Simulation summary

LaCoInGaBi (space group P-1), P-1 order by BEEF-vdW => near-Fermi-level density of states (DOS, window half-width ≈ 0.4 eV) 0.558 states/eV per atom
AuNi5Pt4 (space group P4/mmm, No. 123) by LDA (remark: doubtful; without LO-TO splitting) => maximum zone-center phonon frequency (no LO-TO splitting) 259 cm-1
TiNi2Al (space group Fm-3m), +1.6% biaxial strain in the (001) plane by LAK => near-Fermi-level density of states (DOS, window half-width ≈ 0.2 eV) 0.836 states/eV per atom, Fermi velocity averaged over the Fermi surface 2.923 10⁵ m/s, energy difference ΔE with respect to the unstrained lattice 3.832 meV/atom, avg. in-plane stress (+ = tension) 2.867 GPa
BIn4NP4 (space group R3m, No. 160), uniaxial [0001] strain of -3.6% by r²SCAN => energy difference ΔE with respect to the unstrained lattice 14.03 meV/atom, uniaxial tensile stress (negative in compression) -5.888 GPa
AgCuCdSiSe4 (space group I-4) by GGA-PBEsol (remark: doubtful: the gap is so narrow that the bands may be inverted) => conduction-band effective mass 0.05 m₀
Ni7Ta (space group Fm-3m, No. 225) by revTPSS => magnetization M 0.24 μB per atom
C2H2N2O (space group Pnma, No. 62), at a pressure of 1 GPa by evGW0@r²SCAN => calculated lowest direct bandgap 7.727 eV
LuOPV (space group Pmma, No. 51), biaxially strained by +1% in the (100) plane by r²SCAN => highest spin moment of any atom 2.052 Bohr magnetons, energy difference ΔE with respect to the unstrained lattice 2.623 meV/atom, avg. in-plane stress (+ = tension) 2.438 GPa
Ti6Y2N (space group P-3m1), at 3 GPa by r²SCAN => unit cell dimension a 6.316 Å, unit-cell parameter c 4.762 Å, crystal density 4.835 g/cm^3, mean distance to the closest neighbouring atom 2.281 Å, d_min(Y–first shell) 3.067 Å, longest Y–X distance (X = first-shell neighbor) 3.161 Å
AlAsInP (space group Pmm2, No. 25), at a pressure of 6 GPa by AM05 => conduction-band effective mass 0.29 m₀
Co3Fe3Ni2 (space group Immm, No. 71) by r²SCAN => near-Fermi-level density of states (DOS, window half-width ≈ 0.2 eV) 0.421 states/eV per atom, DOS spin polarization near EF -36.65 %, VRH shear modulus G 90.98 GPa, Young's modulus E in the Hill approximation 237.3 GPa, highest spin moment of any atom 3.075 Bohr magnetons, polycrystalline Poisson's ratio ν (Hill average) 0.304
Au2BaHfS4 (space group I222, No. 23) by HSE => calculated lowest direct bandgap 2.527 eV
C6H14S5 (space group C2, No. 5), at a pressure of 3 GPa by r²SCAN+D3(BJ) => calculated lowest direct bandgap 3.927 eV
AgCl6CoCs2 (space group P-3m1, No. 164) by r²SCAN (remark: doubtful) => conduction-band effective mass 2.37 m₀
Cu4AgAl (space group C2/m) by r²SCAN (remark: without LO-TO splitting) => maximum zone-center phonon frequency (no LO-TO splitting) 296 cm-1
AsIn6P4Sb (space group C222, No. 21) by rSCAN (remark: doubtful: it includes the strain energy of another functional's geometry) => E_form -0.32 eV/atom